At the GGA-PBEsol level, the silver impurity atom on the (111) facet of Al (space group Fm-3m, No. 225) (Ag dopant occupying a surface Al lattice site in the middle of the terrace, one dopant per 8.5 Å step length, non-reconstructed (332) vicinal slab, 13.1 Å terraces, close-packed B-step with a triangular microfacet) shows a vertical distance above the unrelaxed terrace plane of 0.01 Å and a minimum Ag-Al distance of 2.79 Å.

According to GGA-PBEsol, the solute Al on the (111) surface of Ir (space group Fm-3m) (unreconstructed, with the B step (close-packed, with a triangular microfacet), on the vicinal (332) surface with terraces 12.5 Å wide, one Al per 8.1 Å of step, with Al as an adatom on the terrace, in an hcp hollow) has a vertical distance above the unrelaxed terrace plane of 1.78 Å and a minimum Al-Ir distance of 2.45 Å.

According to GGA-PBEsol, adsorbed atomic H on the (111) surface of Rh (space group Fm-3m) (unreconstructed, with the B step (close-packed, with a triangular microfacet), on the vicinal (332) surface with terraces 12.3 Å wide, one H per 8.0 Å of step, with H in the terrace's middle, in an hcp hollow, bonded to 3 Rh of the terrace) has a vertical distance above the unrelaxed terrace plane of 0.92 Å and a minimum H-Rh distance of 1.84 Å.

At the GGA-PBEsol level, the cobalt impurity atom on the (0001) facet of Ru (space group P6_3/mmc, No. 194) (stepped (01-19), unreconstructed, step type: A (close-packed, square microfacet), step sequence: alternating A/B, avg. terrace width: 10.5 Å, Co line density: 1 per 8.1 Å of step, Co adatom site: terrace hcp hollow) shows a vertical distance above the unrelaxed terrace plane of 1.63 Å and a minimum Co-Ru distance of 2.31 Å.